Calculated properties

When the C–vacancy complex (CS–VS) in 2H-MoS2 (2H polytype, at the measured lattice, charge 0, atom: C with 3 Mo at 1.96 Å, part of the defect) is calculated with r²SCAN ΔSCF (remark: such values missed their lab check), the C 1s core-level shift with respect to C_S in the -2 charge state is 1.76 eV, the C 1s BE shift due to initial-state effects, relative to the C-on-S defect at q = -2 is 1.42 eV and the final-state component of the C 1s CLS (vs. C_S with q = -2) is 0.34 eV.
We ran r²SCAN on Si3Ge:Sb (P-4m2, [Sb] = 2.5×10²⁰ cm⁻³, 2.08% of Ge sites) (ordered alloy, periodic array of neutral dopants, at the undoped r2SCAN lattice, no spin-orbit coupling) (remark: the same calculation in HSE06 missed its lab check) and found that its m_opt,∥c (undoped host, RBA, matched electron concentration) is 0.328 m_e and its free-carrier optical mass for light polarized perpendicular to c (rigid-band host, equal electron concentration) is 0.521 m_e.
When interstitial C in rutile MgF2 (P42/mnm) is calculated with r²SCAN (remark: the spin is unsure; a lower state may be missing), the N_unpaired (q = +4) is 0.0, the N_unpaired (q = +2) is 0.0, the N_unpaired (q = 0) is 2, the N_unpaired (q = -1) is 1, the μ_C in the PAW sphere at defect charge state q = 0 is 0.85 μ_B and the μ_C in the PAW sphere at defect charge state q = -1 is 0.41 μ_B.
When WH2Cp2 adsorbed on W(110) is calculated with RPBE//rev-vdW-DF2 (remark: the same calculation in rev-vdW-DF2 missed its lab check; some starts fell apart, so it may be short-lived), the surface binding energy of the adsorbate, E_b (negative if bound) is -2.82 eV and the formation energy, ΔE_form, using solid W, CH4 gas and H2 gas as references is 10.68 eV.